Simulation summary

crystal; case; method; remark; core-level Zn 2p3/2 binding energy (from the vacuum level of the adsorbate-free surface, calibrated to one measured line) [eV]
hydroxyl-covered wurtzite-type ZnO(0001) bearing 5.6 bridge-bonded OH groups per square nanometer; "surface Zn atom (bonded to 4 O, and to O of the adsorbate; 1.1 Å below the adsorbate-free surface's top heavy atom; one of 4 alike) beside reacted HCOOH (split into OH (on Zn) and CHO (on O and Zn)), adsorbed at a surface density of 0.92 × 10¹⁴ per cm²"; HSE06 ΔSCF on r2SCAN+rVV10 geometries; "the slab has an unscreened polarization field; the slab's own field lowers the top's lines by roughly 0.2 eV against the substrate's; its calibration, in a metal, may not carry over; other products may be lower"; 1024.22
amorphous InGaZnO4 with a surface OH density of 6.9 nm⁻²; "surface Zn atom (bonded to 4 O; 2.6 Å below the adsorbate-free surface's top heavy atom) beside the adsorbed product of the step O-H* + O-AlCl2* → (O)2AlCl* + HCl (earlier: AlCl3 monomer binds at O-H and loses Cl as HCl), adsorbed at a surface density of 0.86 × 10¹⁴ per cm²"; PBEsol ΔSCF on r2SCAN+rVV10 geometries; "its lab check passed, but had no case like this; one small patch, and a learned potential made the glass; the surface is metastable, as it has a lower form; its calibration, in a metal, may not carry over; the product may have lower forms"; 1025.75